DFT results

compound; space group; functional; surface energy [J/m²]
MgSc6Hf(AsO4)8 (110) surface; I-42m, #121; DFT (r2SCAN); 0.71
TaCoB (012) surface; Pnma, #62; DFT (r2SCAN); 3.39